Simulation summary

TlSrPb3V3O12 (P-1), (001) surface plane, slab: large / the study of adsorption in HSE06 (starting from r²SCAN's structures) / adsorption energy E_ads of OH calculated with the HSE06 hybrid functional: 2.04 eV
gallium aluminum oxide (GaAl3O6) (R-3c), (0001) surface plane, slab: large / the study of adsorption in HSE06 (starting from r²SCAN's structures) / adsorption energy E_ads of OH calculated with the HSE06 hybrid functional: 1.42 eV